DFT results

DFT (r2SCAN) run on amorphous InGaZnO4 (cooled at 270 K/ps), O atom (bonded to 2 In and 1 Zn; 3.36 Å from the defect) at interstitial H (charge -1; as a hydroxyl; nearest metals Ga at 2.5 Å, In at 2.7 Å, Zn at 3.0 Å, In at 3.4 Å and In at 3.5 Å) (remark: such values missed their lab check; a learned potential made the glass; it may ionize in a larger cell; metals trap two of the electrons, and in HSE06 such forms are almost never as stable as charge +1) finished: quadrupole coupling C_Q of ¹⁷O = 5.64 MHz, field-gradient asymmetry η = 0.44